DFT results

PET-MAD-S 1.6+D3(BJ) (machine-learned potential) run on Hf1 S5 Se1 Sn2 [Cm], -4.5% uniaxial strain along [001], other dimensions held (remark: without LO-TO splitting) finished: highest zone-center phonon frequency = 348 cm⁻¹
r2SCAN+rVV10 run on r-boron nitride [R3m], -1% biaxial strain in the (0001) plane finished: strain normal to the (0001) plane = -0.081 %
r²SCAN run on pyrochlore lutetium titanate (remark: without LO-TO splitting) finished: highest zone-center phonon frequency = 802 cm⁻¹
r2SCAN+D3(BJ) run on KCaClBr2 [Cmcm] finished: static dielectric constant = 5.9
mBEEF run on As2 Ge1 O8 Sr1 [C2/m] finished: formation energy = -1.96 eV per atom
BLYP run on Cd3 Pb1 Se2 Te2 [Amm2] finished: hole mass (harmonic mean over directions) = 0.713 m_e
optB86b-vdW run on Al2 Rh1 Ru2 Ti1 [Cmmm] finished: density of states within about 0.2 eV of the Fermi level = 0.400 states/eV per atom
HSE06 run on As3 Ba5 I3 Ra1 [Cm] finished: highest zone-centre vibration of the computed cell = 135.6 cm⁻¹, energy of mixing from Ra2AsI and Ba2AsI in the R-3m structure = 1.532 meV/atom